DFT results

Formula  Symmetry  Case  Functional  net magnetic moment of the vacancy supercell relative to the pristine supercell [Bohr magnetons]
trigonal VTiSiC  #164  Vac_Si×  r2SCAN meta-GGA  0.95
triclinic ZrHf₃O₈  #2  V_O×  r2SCAN meta-GGA  0.00